With LDA, we obtain for Cs2HgF4 in I4/mmm, No. 139 (-3% biaxial strain in the (001) plane) (remark: without LO-TO splitting) a maximum zone-center phonon frequency (no LO-TO splitting) of 454 cm-1.